Simulation summary

cyclo[CH2CH2CH2CHCH] adsorbed on Si-terminated C49-TiSi2(021) (axes a < c < b) was studied in rev-vdW-DF2, where its shortest bond from adsorbate C to surface Si equals 1.96 Å and its longest C-C bond length within the adsorbate equals 1.59 Å.
Liᵢ in monoclinic hafnia [P2₁/c] was studied in DFT-HSE06 (remark: a lower state may be missing; the carriers may be the host's own; a further charge may be stable; this method missed its lab check), where its highest stable charge equals 1 e and its lowest stable charge equals 0.00 e.
A Si atom (in SiH2; bonded to 2 H, and to 2 O of the surface) of reacted SiH2I2 (split into SiH2 (on O), I (on Zn) and I (on In)) on amorphous InGaZnO4 with 6.9 OH per nm² (coverage 0.86 per nm²) was studied in HSE06 ΔSCF on r2SCAN+rVV10 geometries (remark: its lab check passed, but had no case like this; one small patch, and a learned potential made the glass; the surface is metastable, as it has a lower form; other products may be lower), where its core-level Si 2p3/2 binding energy (from the vacuum level of the adsorbate-free surface, calibrated to one measured line) equals 105.97 eV.
Within DFT-PBEsol, the band of the Si-H stretch of SiH bonded to three C (the lower in wavenumber of 2 such; one mode per cell) at the reacting site before the step SiH4(g) → SiH3* + H* (at two bonded surface atoms (bare Si and bare C)) on 4H-SiC(112̄0) surface with all other sites capped by H (cell area 1.1 nm²) is found to have a harmonic wavenumber of 2067 cm-1.
Within RPBE at r2SCAN's lattice, a nearest-neighbor N_O–Sr_Hf pair in HZO (HfZrO₄) [Pc] (orthorhombic (polar), (001) planes occupied alternately by Hf and Zr, defect charge 0, O site with CN = 3, C1 local symmetry) is found to have a bond length N-O (at the defect) of 1.399 Å.
neutral aqueous hydrolysis of Ga(OH)₂(H₂O)–AsH₂ (a cluster mimicking GaAs) at the Ga–As bond (hydrolysis in pure water, 4 additional explicit water molecules) was studied in ωB97M-V/SMD//B3LYP-D4 (remark: this method missed its lab check; in ωB97M-V/SMD it lies below a neighboring minimum, so is no barrier from that side; includes the metal's uptake of water; the metal may hold too few waters), where its Gibbs energy of the second transition state relative to the separated reactants (Ga-As breaks, 25 °C) equals 21.6 kJ/mol.
CsTe₂O₆ [Fd3̄m] (cell and coordinates from the r²SCAN meta-GGA) was studied in DFT-PBEsol, where its mean Fermi velocity equals 5.82 ×10⁵ m/s.
V_O near the a-Al₂O₃/bixbyite-In₂O₃(001) interface (d_int = 0.1 Å (in a-Al₂O₃, from interface #1)) was studied in TASK (remark: one site in one model; shallow levels aren't counted; a nearby site is lower; a lower state of another sort isn't counted; includes a wider rearrangement of the stack; a lower structure may be missing), where its stable charge with the Fermi level at the VBM of bixbyite In2O3 equals 2 e and its stable charge with the Fermi level at the CBM of bixbyite In2O3 equals 0.00 e.